Computed values

Calculations on rhombohedral Ga2Zn2YLa2 (R-3m, No. 166) with DFT (r2SCAN) yield an unscreened free-carrier plasma energy ħω_p of 2.93 eV, a lowest principal unscreened plasma frequency of 2.28 eV, a lowest bulk plasmon energy of 12.51 eV, a LSPR quality factor −ε′/ε″ (λ = 633 nm) of 0.32, a percentage of solar radiation absorbed by an opaque slab of 38 % and a luminous transmittance of a 10 nm thick film of 19 %.